Simulation summary

| crystal | space group | method | result |
|---|---|---|---|
| VCrPt3 | C2/c | r²SCAN | N(EF) 0.72 per eV per atom |
| triclinic Na2Co(SeO4)2·2H2O | P-1, No. 2 | r2SCAN+U shifted to the HSE06 gap | n∞ 1.69; ε∞ 2.84; refractive index at a wavelength of 589 nm 1.71; long-wavelength birefringence 0.023; birefringence at a wavelength of 589 nm 0.021; Abbe number (νd) 47 |
| monoclinic Mo5PaO16 | P2, No. 3 | HSE | theoretical energy gap 1.8 eV |
| orthorhombic InGd | Pmmm, No. 47 | r²SCAN | optical reflectivity R at 450 nm 51 %; optical reflectivity R at 550 nm 52 %; optical reflectivity R at 633 nm 51 %; optical reflectivity R at 650 nm 50 % |
| orthorhombic BiO4N | Pcca, No. 54 | r2SCAN+rVV10 | volume 12 Å³ per atom |
| TlC6OF5 | P-1 | r2SCAN+rVV10 | bandgap pressure coefficient αP -10.6 meV/GPa; theoretical volume deformation potential of the band gap aV 0.18 eV; theoretical logarithmic volume derivative of the minimum direct bandgap -0.22 eV; bulk modulus 16.7 GPa |
| triclinic W3Ca3N5 | P-1, No. 2 | r²SCAN | theoretical energy gap 0.0 eV |
| tetragonal Ga5FeSc | P4/mmm, No. 123 | r²SCAN | NN Fe–Ga separation 2.45 Å; Ga–Ga nearest-neighbor distance 2.63 Å; NN Sc–Ga separation 2.88 Å |